DFT results

- TiNbMo4 (space group P2/m), at 1.5 GPa: PBEsol DOS within ~0.2 eV of E_F 0.751 states/eV per atom
- W2TaGeSi5 (space group Cm): PBEsol DOS within ~0.2 eV of E_F 0.257 states/eV per atom
- Ti-Nb-Ru-Al compound TiNbRu4Al2 (space group R-3m), (0001) biaxial strain, ε = -1%: r²SCAN+rVV10 DOS within ~0.2 eV of E_F 0.532 states/eV per atom
- iridium platinum silicide IrPtSi2 (space group P21/m), (001) biaxial strain, ε = +0.75%: revTPSS DOS within ~0.2 eV of E_F 0.137 states/eV per atom
- niobium platinum selenide NbPtSe4 (space group P2/m), lattice fixed to that of NbPtS4: PBE+D3(BJ) DOS within ~0.2 eV of E_F 0.701 states/eV per atom
- Ta-Ru compound TaRu2 (space group Fd-3m), lattice fixed to that of TaFe2: PBE DOS within ~0.2 eV of E_F 0.917 states/eV per atom
- SmTiO2S (space group P4/mmm): PBE DOS within ~0.2 eV of E_F 1.603 states/eV per atom, spin polarization around the Fermi energy 88.52 %, maximum site-projected spin moment 5.435 μ_B
- Li3Ag3Sn2 (space group Pmm2), -4.5% biaxial strain in the (001) plane, other dimensions held: r²SCAN DOS within ~0.2 eV of E_F 0.254 states/eV per atom
- Y2Ni3PCl (space group R3m): optB86b-vdW DOS within ~0.2 eV of E_F 0.506 states/eV per atom
- zirconium carbide ZrC (space group Fm-3m), lattice fixed to that of NbC: PBE DOS within ~0.2 eV of E_F 0.134 states/eV per atom
- TiReS2Te2 (space group P-6m2): PBE+D3(BJ) DOS within ~0.2 eV of E_F 0.704 states/eV per atom, spin polarization around the Fermi energy 25.67 %, maximum site-projected spin moment 0.393 μ_B
- PbOsAs2 (space group R3m), at 4 GPa: PBEsol DOS within ~0.2 eV of E_F 0.686 states/eV per atom, average Fermi velocity 4.490 10⁵ m/s
- CoNiO4 (space group Amm2): LDA DOS within ~0.2 eV of E_F 0.610 states/eV per atom
- barium lead hydride BaPbH6 (space group R-3m), pressure: 8 GPa: WC (remark: doubtful) DOS within ~0.2 eV of E_F 0.022 states/eV per atom
- tungsten cobalt silicide WCo3Si4 (space group R3): optB88-vdW DOS within ~0.2 eV of E_F 0.734 states/eV per atom
- Al3Te2S (space group I4/mmm), at 3 GPa: r²SCAN DOS within ~0.2 eV of E_F 0.367 states/eV per atom